DFT results

Formula & Symmetry & Method & Electrical resistivity of a square nanowire 8 nm wide at room temperature (r2SCAN) [micro-ohm cm] \\
\hline
SrPtSb & P-6m2 & r2SCAN meta-GGA & 28.6 \\
Dy2IrAg & Fm-3m & r2SCAN meta-GGA & 27.3 \\
TiBeB & Imma & r2SCAN meta-GGA & 23.4 \\
Hf3Ti2PbB8 & P-6m2 & r2SCAN meta-GGA & 27.7 \\
AcPdGe3 & I4mm & r2SCAN meta-GGA & 25.4 \\
Hf2TiInB4 & P-6m2 & r2SCAN meta-GGA & 28.2 \\
Bi3Po2Te2 & R-3m & r2SCAN meta-GGA & 81.7 \\
PdIn & Pm-3m & r2SCAN meta-GGA & 22.8 \\
Ac2Ag3Al5 & P4mm & r2SCAN meta-GGA & 36.9 \\
CaNi2Cu2Al & Cmmm & r2SCAN meta-GGA & 15.3 \\
CuPdTe2 & P-3m1 & r2SCAN meta-GGA & 31.8 \\
TiBeGe & P63/mmc & r2SCAN meta-GGA & 45.2 \\
ZrNb3O & P4/nmm & r2SCAN meta-GGA & 27.0 \\